## rhombohedral TlSBr$_7$ (space group R3)
r2SCAN+rVV10 results
average volume per atom: 37.8 Å³ per atom

## Al2V3O6 (space group C2/m)
r2SCAN+U results
average volume per atom: 9.6 Å³ per atom

## Mg2ScAlSe5 (space group P3m1)
r2SCAN+rVV10 results
average volume per atom: 22.7 Å³ per atom

## rhombohedral CsTlO$_2$ (space group R-3m)
r2SCAN+rVV10 results
average volume per atom: 18.0 Å³ per atom